Calculated properties

crystal & space group & theory & result \\
\hline
IrRhZnSi & F-43m & DFT-HSE06 & K_0 253 GPa \\
Al3Zr6CN2 & C2/m & PET-OMAD-S (machine-learned potential) & atomic volume 16.4 Å³ per atom \\